Simulation summary

At the r2SCAN+rVV10 with HSE06 band edges level, the AgInSe₂ (101)/ZnPdF₆ (011̄2) heterojunction shows a VBM of AgInSe₂ relative to ZnPdF₆ of 2.98 eV and a CBM of AgInSe₂ relative to ZnPdF₆ of -0.04 eV.

At the r2SCAN+rVV10 with HSE06 band edges level, the InSe (0001) [P6̄m2]/BAs (111)B heterojunction shows a VBM of InSe relative to BAs of -0.30 eV and a CBM of InSe relative to BAs of -0.95 eV.

At the r2SCAN+rVV10 with HSE06 band edges level, the Te (101̄0)/CsAu (100) heterojunction shows a VBM of Te relative to CsAu of 0.85 eV and a CBM of Te relative to CsAu of 0.19 eV.

At the r2SCAN+rVV10 with HSE06 band edges level, P63mc ZnO(11-20) on P63/mmc Na3As(0001) shows a VBM of ZnO relative to Na₃As of -2.36 eV and a CBM of ZnO relative to Na₃As of -0.56 eV.

According to r2SCAN+rVV10 with HSE06 band edges, the HfO₂ (010) [Pbca]/NaN₃ (011̄2) heterojunction has a VBM of HfO₂ relative to NaN₃ of -0.79 eV and a CBM of HfO₂ relative to NaN₃ of -0.01 eV.

According to r2SCAN+rVV10 with HSE06 band edges, C2/m Gd3BiO3(20-1) on R3m InSe(0001) (remark: 4f levels left out) has a VBM of Gd₃BiO₃ relative to InSe of 1.12 eV and a CBM of Gd₃BiO₃ relative to InSe of 0.62 eV.

At the r2SCAN+rVV10 with HSE06 band edges level, the Ca₂Ga₂O₅ (010)/cubic ZnS (110) heterojunction shows a VBM of Ca₂Ga₂O₅ relative to ZnS of -1.14 eV and a CBM of Ca₂Ga₂O₅ relative to ZnS of -0.54 eV.

According to HSE06, F-43m ZnSe(110) on I-42d CdSnP2(110) (remark: not checked against measurements) has a VBM of ZnSe relative to CdSnP₂ of -0.53 eV and a CBM of ZnSe relative to CdSnP₂ of 0.61 eV.

According to r2SCAN+rVV10 with HSE06 band edges, C2/m Sc2Si2O7(110) on P-421m AgYTe2(100) has a VBM of Sc₂Si₂O₇ relative to AgYTe₂ of -4.00 eV and a CBM of Sc₂Si₂O₇ relative to AgYTe₂ of 0.95 eV.

According to r2SCAN+rVV10 with HSE06 band edges, the Ta₃N₅ (001)/CaCN₂ (011̄2) heterojunction has a VBM of Ta₃N₅ relative to CaCN₂ of 1.11 eV and a CBM of Ta₃N₅ relative to CaCN₂ of -1.51 eV.

At the r2SCAN+rVV10 with dielectric-dependent hybrid r2SCAN band edges level, I-42d ZnSnSb2(110) on I-42d AgInTe2(110) (remark: not checked against measurements) shows a VBM of ZnSnSb₂ relative to AgInTe₂ of 0.56 eV and a CBM of ZnSnSb₂ relative to AgInTe₂ of -0.05 eV.

According to r2SCAN+rVV10 with dielectric-dependent hybrid r2SCAN band edges, the AgInS₂ (103)/CuGaTe₂ (103) heterojunction (remark: not checked against measurements) has a VBM of AgInS₂ relative to CuGaTe₂ of -1.24 eV and a CBM of AgInS₂ relative to CuGaTe₂ of -0.62 eV.

At the r2SCAN+rVV10 with HSE06 band edges level, the SnS (100)/InAs (110) heterojunction shows a VBM of SnS relative to InAs of 0.07 eV and a CBM of SnS relative to InAs of 1.00 eV.

According to r2SCAN+rVV10 with HSE06 band edges, the CdP₂ (100)/In₂S₃ (001) heterojunction has a VBM of CdP₂ relative to In₂S₃ of 1.24 eV and a CBM of CdP₂ relative to In₂S₃ of 1.43 eV.

According to HSE06, the InAs (110)/ZnSnAs₂ (110) heterojunction (remark: not checked against measurements) has a VBM of InAs relative to ZnSnAs₂ of -0.05 eV and a CBM of InAs relative to ZnSnAs₂ of -0.42 eV.

According to r2SCAN+rVV10 with dielectric-dependent hybrid r2SCAN band edges, the cubic CuI (100)/ZnTe (100) heterojunction, lattice match 2 (remark: not checked against measurements) has a VBM of CuI relative to ZnTe of 0.31 eV and a CBM of CuI relative to ZnTe of 0.94 eV.